First-principles data

According to HSE06, an As vacancy near the heterointerface of Al₀.₂₅Ga₀.₇₅As grown pseudomorphically on GaAs(001) (2.1 Å into Al₀.₂₅Ga₀.₇₅As from interface 1, local environment 1 Al + 3 Ga) (remark: one site in one model; not converged with the cell's size; this method missed its lab check) has a defect transition level (+1/-1) above EV of GaAs of 0.65 eV, an E_CBM(GaAs) − ε(+1/-1) of 0.60 eV, a defect transition level (+1/-1) above EV of Al₀.₂₅Ga₀.₇₅As of 0.79 eV, an E_CBM(Al₀.₂₅Ga₀.₇₅As) − ε(+1/-1) of 0.78 eV, a defect transition level (-1/-3) above EV of GaAs of 1.11 eV and an E_CBM(GaAs) − ε(-1/-3) of 0.14 eV.